{"formula": "triclinic CrF6Ti", "sg": "No. 2", "xc": "HSE06", "calculated least direct gap [eV]": 2.74}